At the r2SCAN-D4//ωB97X-D3(BJ) level, the gas-phase oxidative addition Pt(CH3)2(CO) + CH3CH2I → Pt(C2H5)(CH3)2I(CO) (remark: the same calculation in ωB97M-V missed its lab check on activation energies; backside and radical paths weren't searched) shows a H(TS) − H(separated reactants) at 298 K on the singlet (S = 0) surface of 20.5 kJ/mol.

According to r2SCAN-D4//ωB97X-D3(BJ), the abstraction reaction Si(OCH3)4 + OH → Si(OCH2)(OCH3)3 + H2O in the gas phase (remark: the same calculation in ωB97M-V missed its lab check on activation energies) has a doublet TS enthalpy relative to isolated reactants (T = 298 K) of -43.3 kJ/mol.

According to PBE0-D3(BJ)//ωB97X-D3(BJ), the gas-phase abstraction Cu(hfac)(vtms) + OH → Cu(Si(CH2)(CH3)2(CHCH2))(hfac) + H2O (hfac: hexafluoroacetylacetonate, vtms: vinyltrimethylsilane, SiC5H12) (remark: the same calculation in ωB97M-V missed its lab check on activation energies) has a doublet TS enthalpy relative to isolated reactants (T = 298 K) of -39.0 kJ/mol.

At the PBE0-D3(BJ)//ωB97X-D3(BJ) level, the gas-phase ligand exchange Cu(dmap)2 + Al(CH3)3 → Cu(dmap)(CH3) + Al(dmap)(CH3)2 (dmap: 1-dimethylamino-2-propoxide) (remark: not checked against measurements) shows a doublet TS enthalpy relative to isolated reactants (T = 298 K) of -59.1 kJ/mol.

According to ωB97M-V//ωB97X-D3(BJ), the gas-phase reaction Al(CH3O)(CH3)2 + CH3OH → Al(CH3O)2(CH3) + CH4 (remark: this method missed its lab check on activation energies) has a H(TS) − H(separated reactants) at 298 K on the singlet (S = 0) surface of -14.5 kJ/mol.

At the PW6B95-D3(BJ)//ωB97X-D3(BJ) level, the gas-phase reaction TaBr3F2 + HF → TaBr2F3 + HBr (remark: the same calculation in ωB97M-V missed its lab check on activation energies) shows a H(TS) − H(separated reactants) at 298 K on the singlet (S = 0) surface of -3.2 kJ/mol.

According to PBE0-D3(BJ)//ωB97X-D3(BJ), the gas-phase ligand exchange In(CH3)3 + BBr3 → In(CH3)2Br + BBr2CH3 (remark: not checked against measurements) has a H(TS) − H(separated reactants) at 298 K on the singlet (S = 0) surface of 10.9 kJ/mol.

At the PBE0-D3(BJ)//ωB97X-D3(BJ) level, the gas-phase protolysis Ir(acac)(CO)2 + (CH3)2NNH2 → Ir(CH3N(CH3)NH)(CO)2 + Hacac (Hacac: acetylacetone (enol), acac: acetylacetonate) (remark: the same calculation in ωB97M-V missed its lab check on activation energies; the saddle lies below the separated products) shows a H(TS) − H(separated reactants) at 298 K on the singlet (S = 0) surface of 57.1 kJ/mol.